First-principles data

Calculations on AgPd2FeO4 [C2/m, no. 12] (-3% biaxial strain parallel to (001), zero out-of-plane strain) with GGA-PBEsol yield a magnetic moment per atom of 0.20 μ_B/atom. With r2SCAN meta-GGA, we obtain for Sr2FeBiO6 [P4/mmm] a magnetic moment per atom of 0.45 μ_B/atom. With rSCAN, we obtain for Mn2InSb [P-6m2, no. 187] a magnetic moment per atom of 1.30 μ_B/atom. Calculations on dimanganese phosphide [P-62m, no. 189] (moments aligned ferromagnetically) with WC yield a magnetic moment per atom of 1.15 μ_B/atom. Calculations on CrB-type NdGa with GGA-PBE yield a magnetic moment per atom of 1.83 μ_B/atom. Calculations on Mn5Co3N2 [Pmm2, no. 25] (sheared by +1.2% between the [010] and [100] axes) with DFT-LDA (remark: doubtful) yield a magnetic moment per atom of 0.75 μ_B/atom. Calculations on CuMn7C2 [P4/mmm, no. 123] with GGA-PBE (remark: doubtful) yield a magnetic moment per atom of 0.51 μ_B/atom. With GGA-PBE, we obtain for HfNi12Al3 [P4/mmm, no. 123] a magnetic moment per atom of 0.12 μ_B/atom. With LDA (VWN), we obtain for Ca2CrReO6 [Fm-3m, no. 225] (constrained to the Sr2CrReO6 lattice) (remark: doubtful) a magnetic moment per atom of 0.10 μ_B/atom. Calculations on Mn2FeCo [P4/mmm] with SCAN yield a magnetic moment per atom of 1.80 μ_B/atom. With GGA-PBE, we obtain for Sr2RuNbO6 [P4/mmm, no. 123] (-3% (001) biaxial strain) (remark: doubtful) a magnetic moment per atom of 0.07 μ_B/atom. With r2SCAN+rVV10, we obtain for Fe4Co [I4/mmm] a magnetic moment per atom of 2.45 μ_B/atom. With PBE+U, we obtain for In3CrMn2O9 [Cmcm, no. 63] a magnetic moment per atom of 0.73 μ_B/atom. Calculations on NiAs-type manganese monoselenide [P63/mmc, no. 194] (+0.5% [1-100] uniaxial strain) with GGA-PBE yield a magnetic moment per atom of 0.00 μ_B/atom. With PBE+U, we obtain for BaGd2PtO5 [P4/mbm, no. 127] a magnetic moment per atom of 1.56 μ_B/atom. Calculations on strontium manganese trioxide [P63/mmc, no. 194] (AFM, alternating (0001) planes) with RPBE yield a magnetic moment per atom of 0.00 μ_B/atom.